a-Ga-Zn-O (cation ratio Ga:Zn = 1:1), Zn atom (with a share of the trapped electrons; neighbours O at 1.96, 2.01 and 2.21 Å; nearest metal Ga at 2.38 Å; 1.82 Å from the defect) at an O vacancy with one H 4.0 Å away (charge -1; as H on metal; the missing O was bonded to 2 Ga and 2 Zn; the metals nearest to the vacant site are Ga at 1.3 Å, Zn at 1.8 Å, Zn at 2.1 Å, Zn at 3.2 Å and Zn at 3.4 Å)
functional: r2SCAN ΔSCF
remark: not checked against measurements; a learned potential made the glass; metals trap two of the electrons; without the cell's charged background, about 0.2 eV higher per unit of positive charge
core-level Zn 2p binding-energy shift (relative to its element's mean in the defect-free film): -0.48 eV

a-In-Zn-O (cation ratio In:Zn = 1:3), Zn atom (neighbours O at 1.89, 1.93, 1.96 and 2.06 Å; nearest metal Zn at 2.68 Å; 2.51 Å from the defect) at interstitial H (charge +1; as a hydroxyl; nearest metals Zn at 2.3 Å, Zn at 2.5 Å, Zn at 2.5 Å, Zn at 2.5 Å and In at 2.6 Å)
functional: r2SCAN ΔSCF
remark: not checked against measurements; a learned potential made the glass; without the cell's charged background, about 0.2 eV higher per unit of positive charge
core-level Zn 2p binding-energy shift (relative to its element's mean in the defect-free film): 0.30 eV